formula & case & method & remark & result \\
\hline
the reaction MoO2I2* → MoOI2* + O* on Mo(110) precovered with 23.2 B per nm² & 1.12 nm² cell & optB88-vdW//rev-vdW-DF2 & the same calculation in rev-vdW-DF2 missed its lab check on clean surfaces' barriers; the path may rise further; only an estimate, as no saddle converged & E$_{a}$ from the adsorbed reactant 0.20 eV; E$_{TS}$ − E(gas-phase reactant) -1.53 eV \\
reaction Ru(EtCp)(dmpd)* → Ru(dmpd)* + (EtCp)* on Ru(0001) precovered with 1.3 (EtCp) per nm² & 1.59 nm² cell, dmpd: 2,4-dimethylpentadienyl & rev-vdW-DF2 & this method missed its lab check on clean surfaces' barriers; DFT didn't follow the whole path; the saddle is mainly another motion than the bond's breaking & E$_{a}$ from the adsorbed reactant 1.17 eV \\